DFT results

regular Al-O bond near the interface of amorphous Al2O3 on monolayer MoS2, 2.1 Å into the amorphous Al2O3 from interface 1, total charge 0, reaction: among the atoms of Al-O + HF, a step that breaks Al-O, Al-O, Al-O and O-H and forms Al-O, Al-O and O-H by r²SCAN+rVV10 (remark: one path at one site in one model; may include a change elsewhere in the stack; not checked against measurements) → energy of the initial state with respect to the neutral site plus free HF -0.08 eV, final-state energy relative to the isolated neutral site and gas-phase HF -0.38 eV